crystal  system  theory  remark  reaction energy of the ligand's uptake [eV]
unmodified α-Al2O3(0001) surface  reaction Al(Me2amd)* + H(Me2amd)(g) → Al(Me2amd)2* + H* (on O) (Me2amd = N,N'-dimethylacetamidinate) at a top Al atom (originally bonded to 3 O), 1.37 nm² slab cell  r2SCAN+rVV10  not checked against measurements; a state may be metastable  -2.84